First-principles data

According to HSE06, AgBa$_4$Zn (P4/mmm, tetragonal) has a density of states within about 0.4 eV of the Fermi level of 0.916 states/eV per atom.
At the BEEF-vdW level, a Pt$_{Rh}$ center (site 2 of 2) in NbRh (Pmma, orthorhombic) (substitution level 1/12) shows a density of states within about 0.4 eV of the Fermi level of 0.886 states/eV per atom.
At the BEEF-vdW level, an Ag$_{Cu}$ center in Au$_4$Cu$_2$Sr$_3$ (C2/m, monoclinic) (substitution level 1/6) shows a density of states within about 0.4 eV of the Fermi level of 0.377 states/eV per atom.
At the GAM level, BiGaIn$_6$ (P4/mmm, tetragonal) shows a density of states within about 0.4 eV of the Fermi level of 0.478 states/eV per atom.
According to HISS, Mg substituting for Cu in L12 AuCu3 (Pm-3m) (4.17% Mg) (remark: doubtful) has a density of states within about 0.4 eV of the Fermi level of 0.229 states/eV per atom.
At the OFR2 level, a neutral Zn interstitial in BaSrZn2SiSn (P3m1) (24-atom cell) shows a density of states within about 0.4 eV of the Fermi level of 0.334 states/eV per atom.
At the HSE06 level, a Vac$_{Ga}^{0}$ center (11-fold site) in BaGa$_6$Ni$_4$ (P$\bar{6}$m2, hexagonal) (periodic cell with 33 atoms) shows a density of states within about 0.4 eV of the Fermi level of 0.345 states/eV per atom.
At the N12 level, Y substituting for Ba (site 2 of 2) in 6H-BaFeO3 (P63/mmc) (1 in 6) shows a density of states within about 0.4 eV of the Fermi level of 0.372 states/eV per atom, a spin polarisation near the Fermi level of -59.99 %, a net spin moment of the cell of 19 μB and a largest spin moment on one atom of 3.481 μB.
At the HSE06 level, Nb$_{11}$W (Immm, orthorhombic) shows a density of states within about 0.4 eV of the Fermi level of 1.103 states/eV per atom.
According to r2SCAN+rVV10, Fe substituting for W (site 2 of 3) in TaW3Se6Te2 (Pmm2) (1 in 6) has a density of states within about 0.4 eV of the Fermi level of 0.378 states/eV per atom, a spin polarisation near the Fermi level of 33.18 %, a net spin moment of the cell of 1.619 μB and a largest spin moment on one atom of 2.840 μB.
At the r2SCAN level, a Vac$_{Ta}^{0}$ center (site 6 of 7) in N$_4$NbTa$_7$ (P3m1, trigonal) (periodic cell with 48 atoms) shows a density of states within about 0.4 eV of the Fermi level of 0.413 states/eV per atom.
At the PBEsol level, a neutral V-on-P antisite (9-fold site) in HfV6P4 (P-6m2) (33-atom cell) (remark: doubtful: the average over energy may be far from the value at the Fermi level itself, and can even change the other way) shows a density of states within about 0.4 eV of the Fermi level of 0.902 states/eV per atom.
According to HISS, MoS$_2$Te$_2$W (P2$_1$/m, monoclinic) has a density of states within about 0.4 eV of the Fermi level of 0.175 states/eV per atom.
According to PBEsol, Cd substituting for Ga (site 3 of 4) in CaNi4Ga8 (C2/m) (1 in 16) has a density of states within about 0.4 eV of the Fermi level of 0.387 states/eV per atom.
At the PBEsol level, Co$_2$Ru (Immm, orthorhombic) shows a density of states within about 0.4 eV of the Fermi level of 1.372 states/eV per atom.
At the HSE06 level, a Ga$_{Sn}$ center in Si$_7$Sn (P2$_1$/m, monoclinic) (substitution level 1/8) shows a density of states within about 0.4 eV of the Fermi level of 0.093 states/eV per atom.